Calculations on a-Hf₂₆.₂La₆.₅Si₁.₇O₆₅.₆ with r2SCAN+rVV10 (remark: a learned potential made the glass) yield a volumetric mass density of 8.627 g cm⁻³, an E-modulus of 129.409 GPa, an average coordination number of the cations of 6.449, an average nearest-neighbor bond length of 2.175 angstrom and a formation energy relative to the pure elements of -3.724 eV/atom. Calculations on a-Si₂₅.₆Sc₆.₇Ti₂.₈O₆₁N₃.₉ with a learned potential yield a volumetric mass density of 2.560 g cm⁻³, a number density of 70.589 atoms/nm³ and an average coordination number of the cations of 4.303. Calculations on a-La₂₀.₈Al₈.₄Lu₆.₄Sc₄.₄O₆₀ with r2SCAN+rVV10 (remark: a learned potential made the glass) yield a volumetric mass density of 5.914 g cm⁻³, an E-modulus of 86.437 GPa, an average coordination number of the cations of 5.858, an average nearest-neighbor bond length of 2.293 angstrom and a formation energy relative to the pure elements of -3.614 eV/atom. Calculations on a-Hf₃₃.₂Lu₃.₅Si₂.₃O₃₀.₅N₃₀.₅ with r2SCAN+rVV10 (remark: a learned potential made the glass) yield a density d of 9.61 g cm⁻³. With r2SCAN+rVV10, we obtain for amorphous germanium-tellurium-sulfur (13 at.% Ge, 52 at.% Te and 35 at.% S) (remark: a learned potential made the glass) a density d of 4.52 g cm⁻³. Calculations on amorphous Si35B34Al31 oxynitride with 33% N with r2SCAN+rVV10 (remark: a learned potential made the glass) yield a volumetric mass density of 2.633 g cm⁻³, an E-modulus of 129.517 GPa, an average coordination number of the cations of 3.807, an average nearest-neighbor bond length of 1.664 angstrom and a formation energy relative to the pure elements of -2.229 eV/atom. With r2SCAN+rVV10, we obtain for a-Hf₂₉.₃Sr₇.₄Al₂.₃O₄₃.₉N₁₇.₁ (remark: a learned potential made the glass) a density d of 8.25 g cm⁻³. With r2SCAN+rVV10, we obtain for amorphous Si14S56Te30 (remark: a learned potential made the glass) a volumetric mass density of 3.379 g cm⁻³, an E-modulus of 15.539 GPa, a mean coordination number of 2.370, an average nearest-neighbor bond length of 2.324 angstrom and a formation energy relative to the pure elements of -0.193 eV/atom.